Computed values

We ran r2SCAN+rVV10 on the band of the bend of OH bonded to Si (mixed with the Si-O stretch of OH bonded to Si; the lower in wavenumber of 2 such; one mode per cell) at the reacting site before the step O-SiMe3* + AlMe2(OiPr) → O-AlMe(OiPr)* + SiMe4 (earlier: SiMe3(NMe2) binds at O-H and loses NMe2 as HNMe2) on α-cristobalite SiO2(101) with 4.9 single silanols per nm² (1.6 nm² cell) (remark: such values missed their lab check in r2SCAN+rVV10) and found that its harmonic wavenumber is 889 cm-1.
We ran DFT-PBEsol on the band of the wag of GeH2 bonded to two Ge (one mode per cell) at the reacting site after the step Ge2H6(g) → Ge2H5* + H* (at neighbouring atoms of two dimers in one row (bare Si and bare Ge)) on bare silicon (001) surface with a 2×1 reconstruction (slab model with a cell area of 2.4 nm²) (remark: the product may have lower forms) and found that its harmonic wavenumber is 566 cm-1.
When a silicon–vacancy defect pair (Si_{Hf}–V_{Hf}) in baddeleyite-type HfO2 (charge -3, C1 symmetry, local vibrational mode: the 2nd highest of 3, mainly a stretch of O-Si) is calculated with PBEsol at r2SCAN's lattice (remark: its lab check passed, but had no case like this), the harmonic wavenumber is 998 cm-1.
When the band of the antisymmetric deformation of CH3 bonded to Pt (mixed with the bend of CH bonded to two C and Pt; 6 modes per cell) at the reacting site after the step Pt(MeCp)Me3 → C9H15Pt* + H* (Pt(MeCp)Me3 dissociates at a C-H bond of the ring's methyl) on Ru(0001), with a quarter layer of O in hcp hollows (2×2) (slab model with a cell area of 1.0 nm²) is calculated with r2SCAN+rVV10 (remark: such values missed their lab check in r2SCAN+rVV10; the product may have lower forms), the harmonic wavenumber (intensity-weighted mean) is 1452 cm-1 and the harmonic wavenumber with D in place of H is 1056 cm-1.